Calculated properties

PBEsol run on Cd2MgSTe2 (No. 8) (remark: doubtful) finished: mean electronic relative permittivity = 7.002, long-wavelength refractive index (mean over directions) = 2.646
PBEsol run on NbTaSnO6 (No. 8), biaxially strained by -0.5% in the (001) plane finished: energy relative to the unstrained cell = 0.458 meV/atom, mean in-plane stress, positive in tension = -1.021 GPa
RPA@r2SCAN run on D019 Ir3W (No. 194) finished: formation energy = -0.4 eV per atom
N12-SX run on LaAuZn2Si (Imm2) finished: density of states within about 0.2 eV of the Fermi level = 0.277 states/eV per atom
PET-MAD-S 1.6 (machine-learned potential) run on Ga2Sc3N5 (C2/m) finished: formation energy = -1.4 eV per atom
HISS+SOC run on titanium monoselenide (No. 187) finished: theoretical band gap = 0.0 eV
PBEsol run on Zn2PCl2 (No. 12) (remark: without LO-TO splitting) finished: highest zone-center phonon = 439 cm⁻¹
AM05 run on Ag4ScHf3 (No. 107) finished: density of states within about 0.2 eV of the Fermi level = 0.641 states/eV per atom
r2SCAN run on MoTiSi2C4 (No. 156) finished: density of states within about 0.2 eV of the Fermi level = 0.224 states/eV per atom
MACE-MPA-0 (machine-learned potential) run on Al3MgBa (No. 22) finished: highest zone-centre vibration of the computed cell = 292.0 cm⁻¹
r2SCAN run on Li3BrICl (Cc) finished: electron effective mass = 0.41 electron masses
WC run on Rb3KI4 (Cmmm), -2% biaxial strain in the (001) plane finished: energy relative to the unstrained cell = 2.454 meV/atom, mean in-plane stress, positive in tension = -0.432 GPa
LDA (VWN) run on NbFePt2 (P4/mmm), on the lattice of NbZnPt2 finished: magnetic moment = 0.3 μB per atom
r2SCAN run on V2SiO5 (No. 141), -1.5% [001] uniaxial strain (remark: without LO-TO splitting) finished: highest zone-center phonon = 980 cm⁻¹
SCAN+rVV10 run on LuCoC2 (Amm2), +1.5% shear strain between [001] and [010] finished: density of states within about 0.2 eV of the Fermi level = 0.348 states/eV per atom, energy relative to the unstrained cell = 1.136 meV/atom, shear stress = 2.252 GPa
rVV10 run on H2AlBr5 (No. 1) (remark: doubtful) finished: hole mass (harmonic mean over directions) = 1.472 m_e